Computed values

r²SCAN, of the electrons alone, at long wavelengths predicts that monoclinic KNO [P2_1/c] has a refractive index (RI) of 1.592 and a birefringence δ of 0.273.
r²SCAN, of the electrons alone, at long wavelengths gives K2ScTcO6 [Fm-3m] a refractive index (RI) of 2.472 and a birefringence δ of 0.000.
r²SCAN, of the electrons alone, at long wavelengths gives cubic Cs2F6LiTl [Fm-3m] a refractive index (RI) of 1.581 and a birefringence δ of 0.000.
r²SCAN, of the electrons alone, at long wavelengths gives orthorhombic O5PTa [Ama2] a refractive index (RI) of 1.957 and a birefringence δ of 0.099.
r²SCAN, of the electrons alone, at long wavelengths gives Ca2SiO4 [Pna21] a refractive index (RI) of 1.727 and a birefringence δ of 0.012. When Ca2SiO4 (larnite, P21/c) is measured, the size of the birefringence is 0.023 (at 589 nm). When Ca2SiO4 (β (larnite), P21/c) is measured, the refractive index is 1.715 (at 589 nm).
r²SCAN, of the electrons alone, at long wavelengths predicts that orthorhombic Na2PdS2 [Cmc2_1] has a refractive index (RI) of 2.466.
PBEsol, of the electrons alone, at long wavelengths gives rhombohedral Ca3O6W [R3] a refractive index (RI) of 2.055 and a birefringence δ of 0.022.
r²SCAN, of the electrons alone, at long wavelengths predicts that orthorhombic Cs2F4Zn [Pnma] has a refractive index (RI) of 1.485 and a birefringence δ of 0.015.
r²SCAN, of the electrons alone, at long wavelengths gives hexagonal Na3P [P6_3/mmc] a refractive index (RI) of 2.534 and a birefringence δ of 0.033.
r²SCAN, of the electrons alone, at long wavelengths gives CsRb2LuF6 [P21/c] a refractive index (RI) of 1.442 and a birefringence δ of 0.001.
r²SCAN, of the electrons alone, at long wavelengths predicts that KCaCoH6 [F-43m] has a refractive index (RI) of 1.867 and a birefringence δ of 0.000.
r²SCAN, of the electrons alone, at long wavelengths gives orthorhombic SeTe2Tl2 [Pnma] a refractive index (RI) of 3.615 and a birefringence δ of 0.663.
r²SCAN, of the electrons alone gives rhombohedral LiNbS2 [R3m] a refractive index (RI) of 3.395.
r²SCAN, of the electrons alone, at long wavelengths predicts that Na2NiSe2 [Cmc21] has a refractive index (RI) of 2.688.
r²SCAN, of the electrons alone, at long wavelengths predicts that CsBi3O5 [R3m] has a refractive index (RI) of 1.760 and a birefringence δ of 0.396.
r²SCAN, of the electrons alone gives sulvanite-type Cu3VTe4 [P-43m] a refractive index (RI) of 3.180 and a birefringence δ of 0.000.
r²SCAN, of the electrons alone, at long wavelengths predicts that HfSiO4 [I41/amd] has a refractive index (RI) of 1.925 and a birefringence δ of 0.053.
r²SCAN, of the electrons alone, at long wavelengths predicts that tetragonal AgO4Re [I4_1/a] has a refractive index (RI) of 2.068 and a birefringence δ of 0.002.
r²SCAN, of the electrons alone, at long wavelengths gives rhombohedral CaCs4F6 [R-3m] a refractive index (RI) of 1.469 and a birefringence δ of 0.016.
r²SCAN, of the electrons alone, at long wavelengths gives tetragonal O2Zr [P4_2/nmc] a refractive index (RI) of 2.253 and a birefringence δ of 0.132. As measured, O2Zr (baddeleyite, P21/c) has a size of the birefringence of 0.07 (greatest minus least index). As measured, O2Zr (tetragonal, P42/nmc) has a refractive index of 2.05 (film, visible region, approximate).
r²SCAN, of the electrons alone gives BeAl2S4 [I-42m] a refractive index (RI) of 2.158 and a birefringence δ of 0.005.
r²SCAN, of the electrons alone gives tetragonal NaSe2Tl [I4_1/amd] a refractive index (RI) of 3.126 and a birefringence δ of 0.070.
r²SCAN, of the electrons alone, at long wavelengths predicts that orthorhombic AsLiO2 [Iba2] has a refractive index (RI) of 1.746 and a birefringence δ of 0.197.
r²SCAN, of the electrons alone, at long wavelengths predicts that orthorhombic perovskite CaO3Zr has a refractive index (RI) of 2.065 and a birefringence δ of 0.020. In the lab, it shows a refractive index of 2.06 (orthorhombic perovskite, at 589 nm, greatest principal value).